Simulation summary

Li$_{2}$MgNpSe$_{4}$ (#10) by r2SCAN meta-GGA → average net Bader charge per Li atom 0.91 e, average net Bader charge per Mg atom 1.69 e, average net Bader charge per Np atom 1.91 e, average net Bader charge per Se atom -1.35 e
Y$_{2}$Cu$_{3}$Ga$_{4}$Al (#115) by r2SCAN meta-GGA → ε$_{2}$^inter(0.5 eV) 55, ε$_{2}$^inter(0.75 eV) 32, ε$_{2}$^inter(1 eV) 21, ε$_{2}$^inter(1.25 eV) 18, ε$_{2}$^inter(1.5 eV) 18, ε$_{2}$^inter(2 eV) 17
RaHgBr$_{4}$ (#141) by r²SCAN+rVV10 shifted to the HSE06 gap → direct absorption onset at α = 1 μm⁻¹ 3.49 eV, calculated absorption onset relative to the band gap 0.03 eV, direct absorption onset at α = 10 μm⁻¹ 3.83 eV, α$_{dir}$(589 nm) 0.00 per μm, ideal PCE at 0.5 μm absorber thickness (direct transitions only) 1.3 %
apatite-type Ba$_{5}$Mn$_{3}$O$_{12}$F by r²SCAN+U → density of states effective mass for electrons 5.1 m_e, electron effective density of states (Nc) at room temperature 2.9e+20 cm^-3, energy offset of the next same-spin conduction band 0.00 eV, separation between the spin-up and spin-down conduction band minima 0.06 eV, valence-band hole effective mass 9.4 m_e, density of states effective mass of holes 6.2 m_e
CaFeZrNbO$_{7}$ (#15) by r²SCAN+U → average Bader volume of Ca 11.6 Å³, average Bader volume of Fe 8.2 Å³, average Bader volume of Zr 10.2 Å³, average Bader volume of Nb 8.8 Å³, average Bader volume of O 13.3 Å³
Sr$_{2}$Pt$_{4}$AuGe$_{3}$ (#115) by r2SCAN meta-GGA → color coordinate L* 77, CIELAB a* (+ red, − green) 5, CIE b* 3, CIELAB chroma C* 5
SrLa$_{3}$Al$_{2}$ (#26) by r2SCAN meta-GGA → stiffness coefficient c$_{11}$ 67.5 GPa, stiffness coefficient c$_{12}$ 29.0 GPa, stiffness coefficient c$_{13}$ 22.4 GPa, stiffness coefficient c$_{22}$ 52.0 GPa, stiffness coefficient c$_{23}$ 24.6 GPa, stiffness coefficient c$_{33}$ 55.3 GPa
Na$_{2}$InSbSe$_{4}$ (#10) by r²SCAN+rVV10 shifted to the HSE06 gap → refractive index approximately perpendicular to (001) at a wavelength of 589 nm 3.26, refractive index at 589 nm in a direction 5° from the a axis 3.74, refractive index at 589 nm for light polarized along b 4.15
LiNpClF$_{4}$ (#12) by r2SCAN meta-GGA → hole effective density of states (Nv) at room temperature 1.1e+21 cm^-3, VB1–VB2 splitting in the spin channel of the VBM 0.01 eV, ΔE to VB top of opposite spin 1.08 eV
Tl$_{3}$PrSm$_{2}$Se$_{6}$ (#12) by r²SCAN+rVV10 → energy spacing of the two uppermost valence bands 1.03 eV
BaBiPuO6 (P-31c) by r²SCAN+U → enthalpy of formation -2.28 eV atom⁻¹
CaFe2In9 (P6/mmm) by r2SCAN meta-GGA → main component V$_{zz}$ of the EFG tensor at Ca -0.61 ×10²¹ V/m², Ca quadrupolar asymmetry parameter η$_{Q}$ 0.55, magnitude of e²qQ/h at the Ca site 0.602 MHz, highest nuclear quadrupole resonance frequency of calcium 0.125 MHz, main component V$_{zz}$ of the EFG tensor at Fe 4.42 ×10²¹ V/m², Fe quadrupolar asymmetry parameter η$_{Q}$ 0.25